First-principles data

orthorhombic SnSr₂ in Pnma / G0W0 from r2SCAN (with r2SCAN's spin-orbit coupling added) / computed direct QP gap (G₀W₀+SOC): 0.67 eV / smallest vertical gap minus band gap by single-shot GW including spin-orbit effects: 0.00 eV
monoclinic MgSe₃Zn₂ in Cc / G0W0 from r2SCAN (with r2SCAN's spin-orbit coupling added) / computed direct QP gap (G₀W₀+SOC): 3.14 eV / smallest vertical gap minus band gap by single-shot GW including spin-orbit effects: 0.00 eV
SrBePF in P4/nmm / G0W0 from r2SCAN (with r2SCAN's spin-orbit coupling added) / computed direct QP gap (G₀W₀+SOC): 2.57 eV / smallest vertical gap minus band gap by single-shot GW including spin-orbit effects: 0.00 eV
orthorhombic AgK₂P in Cmcm / G0W0 from r2SCAN (with r2SCAN's spin-orbit coupling added) / computed direct QP gap (G₀W₀+SOC): 2.23 eV / smallest vertical gap minus band gap by single-shot GW including spin-orbit effects: 0.12 eV
NaBiTi2O6 in R3 / G0W0 from r2SCAN (with r2SCAN's spin-orbit coupling added) / computed direct QP gap (G₀W₀+SOC): 4.09 eV / smallest vertical gap minus band gap by single-shot GW including spin-orbit effects: 0.07 eV
TiW2O8 in P-3m1 / G0W0 from r2SCAN (with r2SCAN's spin-orbit coupling added) / computed direct QP gap (G₀W₀+SOC): 4.35 eV / smallest vertical gap minus band gap by single-shot GW including spin-orbit effects: 0.04 eV
tetragonal Ga₂P₄SnZn in I4̄2m / G0W0 from r2SCAN (with r2SCAN's spin-orbit coupling added) / computed direct QP gap (G₀W₀+SOC): 2.14 eV / smallest vertical gap minus band gap by single-shot GW including spin-orbit effects: 0.00 eV
tetragonal MgTe₂Zn in P4̄m2 / G0W0 from r2SCAN (with r2SCAN's spin-orbit coupling added) / computed direct QP gap (G₀W₀+SOC): 2.84 eV / smallest vertical gap minus band gap by single-shot GW including spin-orbit effects: 0.00 eV
orthorhombic InSbSe₃ in Pnma / G0W0 from r2SCAN (with r2SCAN's spin-orbit coupling added) / computed direct QP gap (G₀W₀+SOC): 1.73 eV / smallest vertical gap minus band gap by single-shot GW including spin-orbit effects: 0.19 eV